Task: estimate the r2SCAN result for diffusion of the pair of substitutional Cl and a vacancy on Al sites along the Σ11 (113)[1-10] symmetric tilt grain boundary in L12 Al3Sc (remark: not checked against measurements).
Answer: segregation energy relative to the same defect in bulk Al₃Sc (negative = favourable) -1.08 eV